When one triplet O2 molecule in amorphous GeS2 (at one cell's bottleneck, centred 2.42 Å from the nearest atom of the undisturbed glass, closest contact O to S 2.88 Å, at the transition state) is calculated with r²SCAN+rVV10 (remark: a learned potential made the glass; the search can miss sites where the gas takes an electron or reacts; one of the path's saddles is unconfirmed, so the barrier may be too low), the Bader charge q_mol of the molecule is -0.07 e, the fraction of the free-molecule spin retained on the molecule is 0.97, the separation of the bonded atoms in the molecule is 1.225 angstrom, the largest shift in position of a host atom is 0.57 angstrom and the strain energy E_strain of the host glass is 0.25 eV.